{"formula": "KLiSe", "sg": "P4/nmm", "xc": "DFT (r2SCAN)", "valence-band hole effective mass within the ab plane [m_0]": 0.94}
{"formula": "Rb₂BaO₂", "sg": "P2₁/c", "xc": "r2SCAN+rVV10", "c-axis hole effective mass [m_0]": 9.4, "b-axis hole effective mass [m_0]": 10, "mh* (⊥ bc plane) [m_0]": 28}
{"formula": "LiScUSe₄", "sg": "Imma", "xc": "r2SCAN+rVV10", "b-axis hole effective mass [m_0]": 0.88, "c-axis hole effective mass [m_0]": 5.6, "a-axis hole effective mass [m_0]": 11}
{"formula": "Sc₂Te₃", "sg": "P2₁/m", "xc": "r2SCAN+rVV10", "b-axis hole effective mass [m_0]": 0.28, "mh* at 15° from [101] [m_0]": 0.38, "mh* at 6° from [101̄] [m_0]": 0.53}
{"formula": "Cs₂Pb₂TeS₂", "sg": "C2/m", "xc": "r2SCAN+rVV10", "hole mass 18° off the bc-plane normal [m_0]": 1.5, "b-axis hole effective mass [m_0]": 2.1, "mh* (18° from c) [m_0]": 11}
{"formula": "CsZnAuS2", "sg": "Cmme", "xc": "r2SCAN+rVV10", "a-axis hole effective mass [m_0]": 0.20, "b-axis hole effective mass [m_0]": 3.5, "c-axis hole effective mass [m_0]": 3.6}
{"formula": "FrAm(PO₄)₂", "sg": "C2/m", "xc": "DFT (r2SCAN)", "b-axis hole effective mass [m_0]": 1.1, "hole effective mass mh* at 2° from [100] [m_0]": 4.6}
{"formula": "Li2BiPuO6", "sg": "R-3", "xc": "DFT (r2SCAN)", "valence-band hole effective mass within the ab plane [m_0]": 5.0, "c-axis hole effective mass [m_0]": 1.7}